compound  symmetry  system  method  remark  magnetic moment [μ_B/atom]  measured
orthorhombic Sr3NbRu2O9  No. 65  biaxially strained by +2% in the (001) plane  revPBE  -  0.16  -
tetragonal Ca2HfMnBi4  No. 115  -  DFT-r2SCAN  -  0.36  -
α-MnSO4  -  spins antiparallel between neighbouring (001) planes  AM05  -  0.00  -
trigonal Ni2Pd  No. 164  -  DFT-PBEsol  -  0.56  -
tetragonal CsCeO2  No. 123  [001] axis strained uniaxially by +2%  DFT-PBE  -  0.20  -
half-Heusler MnPtSb  -  -  DFT-PBE  -  1.35  saturation moment per atom = 1.38 μB (C1b)
Ni2In-type MnNiGe  -  biaxially strained by -1% in the (0001) plane  DFT (LDA)  -  0.86  -
BaMnSn2  I4/mmm  -  BLYP  -  0.00  -
TiCrCN  P4/mmm  -  LAK  not the ground state  0.73  -
trigonal Ca5Cr5O14  No. 164  -  DFT-r2SCAN  -  0.00  -
orthorhombic KFeNiF5  No. 74  -  DFT-r2SCAN  -  0.36  -
rhombohedral CdMnSeTe  No. 160  spins antiparallel between neighbouring (10-11) planes  DFT-PBE  -  0.00  -